Simulation summary

Q: What does PBE+D3(BJ) give for a B-on-Sn substitution in cubic Sn3SiGe4 (P-43m) (1 of 12 replaced) (remark: doubtful: it includes the strain energy of another functional's geometry)?
A: The substitutional energy is 1.00 eV.

Q: What does MACE-MPA-0+D3(BJ) (machine-learned potential) give for P substituting for O in Li8S3O (Pm-3m) (1 in 4)?
A: The substitutional energy is 3.82 eV.

Task: estimate the PBEsol result for a F-on-O substitution in scheelite-type CaSeO4 (1 of 16 replaced).
Answer: substitutional energy -0.63 eV

Task: estimate the MACE-MPA-0 (machine-learned potential) result for an Al-on-Si substitution (site 1 of 3) in monoclinic SnSiGe2 (Pm) (1 of 6 replaced).
Answer: substitutional energy -0.04 eV

Task: estimate the r2SCAN result for a Sb-on-Si substitution in ε-FeSi-type NiSi (1 of 16 replaced).
Answer: substitutional energy 2.52 eV

Task: estimate the MACE-MPA-0 (machine-learned potential) result for a Ni-on-Al substitution (next to 8 Al and 4 Ti) in tetragonal TiGaAl (I-4m2) (1 of 8 replaced).
Answer: substitutional energy -0.16 eV

Task: estimate the PBE result for a W-on-Lu substitution (13-fold site) in hexagonal Lu8Te (P-62m) (1 of 24 replaced).
Answer: substitutional energy 2.27 eV

Task: estimate the PBE result for an In-on-Mg substitution in wurtzite MgO (P63mc) (1 of 18 replaced).
Answer: substitutional energy 3.91 eV

Task: estimate the PET-OMat-S+D3(BJ) (machine-learned potential) result for Nb substituting for Mo in WMoS4 (Pmma) (1 in 4).
Answer: substitutional energy -0.54 eV

Q: What does PBE give for C substituting for N in a sheet of BN (1 in 16) (remark: doubtful: it includes the strain energy of another functional's geometry)?
A: The substitutional energy is 4.13 eV.

Q: What does SevenNet-0 (machine-learned potential) give for a Co-on-Ru substitution in orthorhombic RuB2 (Pmmn) (1 of 16 replaced)?
A: The substitutional energy is 0.17 eV.

Task: estimate the PET-OMat-S (machine-learned potential) result for Ag substituting for Cd in MgCdZn2O4 (Amm2) (1 in 4).
Answer: substitutional energy 2.50 eV

Q: What does PBE give for a Zn-on-Li substitution (site 2 of 2) in monoclinic Li2ZrO3 (C2/c) (1 of 12 replaced)?
A: The substitutional energy is 4.02 eV.

Task: estimate the r2SCAN+D3(BJ)-ATM result for Sb substituting for As (site 2 of 5) in In6PAs5 (P3m1) (1 in 20).
Answer: substitutional energy 0.55 eV

Task: estimate the PET-OMat-S (machine-learned potential) result for Te substituting for P in wurtzite AlP (P63mc) (1 in 18).
Answer: substitutional energy 0.97 eV

Q: What does PBEsol give for a Zn-on-Ga substitution (site 4 of 8) in monoclinic Ga8As7Sb (Cm) (1 of 24 replaced)?
A: The substitutional energy is 0.51 eV.

Q: What does r2SCAN give for a Sb-on-Si substitution (site 3 of 4) in triclinic SiO2 (P1) (1 of 8 replaced) (remark: doubtful: it includes the strain energy of another functional's geometry)?
A: The substitutional energy is 6.38 eV.

Task: estimate the r2SCAN result for a Fe-on-Co substitution in trigonal TiCoNiSi6 (P3m1) (1 of 4 replaced).
Answer: substitutional energy 0.79 eV

Q: What does vdW-DF-cx give for a W-on-Zr substitution in monoclinic ZrTi3Si4 (Pm) (1 of 4 replaced) (remark: doubtful: it includes the strain energy of another functional's geometry)?
A: The substitutional energy is 1.92 eV.

Q: What does optB88-vdW give for a Sb-on-Se substitution in trigonal SnGe2SeTe2 (P3m1) (1 of 4 replaced) (remark: doubtful: it includes the strain energy of another functional's geometry)?
A: The substitutional energy is 1.36 eV.

Q: What does PBEsol give for a Hf-on-Ti substitution in delta-TiH2 (1 of 16 replaced)?
A: The substitutional energy is 0.11 eV.

Q: What does PBE give for In substituting for Al in AlGa3Sb4 (P-43m) (1 in 4) (remark: doubtful)?
A: The substitutional energy is 0.15 eV.

Task: estimate the PBE result for a N-on-O substitution (site 1 of 2) in rhombohedral Li2TaNbO6 (R3) (1 of 24 replaced).
Answer: substitutional energy 5.33 eV

Task: estimate the PBEsol result for a N-on-C substitution in tetragonal NbC (I4/mmm) (doped at 1 in 16, biaxially strained by +1.6% in the (001) plane).
Answer: substitutional energy -1.36 eV